DFT results

[r²SCAN] AlMn (Pm-3m), +0.8% biaxial strain in the (110) plane: calculated bandgap = 0.00 eV
[LDA] Hf3ScTa2 (P-62m): calculated bandgap = 0.00 eV
[TASK] CCo2RuSc (P4/mmm), -1% biaxial strain in the (001) plane: calculated bandgap = 0.00 eV
[LDA] KLaRbTe4Y (P2/m), -1.6% biaxial strain in the (001) plane: calculated bandgap = 1.22 eV